Calculated properties

An In atom (with a share of the trapped electrons; neighbours O at 2.13, 2.18, 2.22 and 2.23 Å; nearest metal Ga at 2.63 Å; 2.56 Å from the defect) at interstitial H (charge -1; as a hydroxyl; nearest metals Zn at 2.3 Å, Ga at 2.3 Å, In at 2.6 Å, Ga at 2.7 Å and Ga at 3.2 Å) in non-crystalline InGaZnO₄ was studied in r²SCAN (remark: such values missed their lab check, which had only other elements; a learned potential made the glass; it may ionize in a larger cell; metals trap two of the electrons, and in HSE06 such forms are almost never as stable as charge +1; includes a lasting rearrangement of the glass; the sign means little, as η is near 1), where its C_Q(¹¹⁵In) equals 214 MHz and its quadrupolar asymmetry parameter η_Q equals 0.82.
The reaction [C6H4N3]* + HfCp(NMe2)3 → NMe2* + [C6H4N3]Hf(C5H5)(NMe2)2 (HfCp(NMe2)3 = (cyclopentadienyl)tris(dimethylamido)hafnium) at a full inhibitor layer of benzotriazole (bound by benzotriazole + OH* → C6H4N3* + H2O; 2.1 per nm²) on amorphous SiO2 with 4.1 OH per nm² (1.45 nm² cell) was studied in r2SCAN+rVV10 (remark: an unconfirmed saddle; one patch of a glass that a learned potential made; the slab has a lower form), where its atoms-in-molecules (AIM) charge of the reacting Si atom at the transition state equals 3.29 e and its atoms-in-molecules (AIM) charge of the reacting Hf atom at the transition state equals 2.38 e.